Simulation summary

Q: What does GGA-PBEsol give for the point defect Zn_Sc in AlB2-type scandium diboride (1 out of 8)?
A: The ΔE_sub is 3.58 eV.

Q: What does r2SCAN meta-GGA give for Mg2Al3B10 [P6/mmm]?
A: The formation enthalpy is -0.16 eV per atom.